First-principles data

We ran PET-MAD-S 1.6 (machine-learned potential) on CsAlSeTe (Fmmm, #69) (uniaxially strained by +3% along [010], zero transverse strain) and found that its energy relative to the unstrained cell is 2.449 meV/atom and its uniaxial stress, positive in tension is 0.729 GPa.

When Mg4Ag3Au (Im-3m, #229) (-0.75% (001) biaxial strain) is calculated with r2SCAN meta-GGA (remark: doubtful: the k-mesh, or the interpolation on it, may be too coarse), the energy relative to the unstrained cell is 0.874 meV/atom and the mean in-plane stress, positive in tension is -0.814 GPa.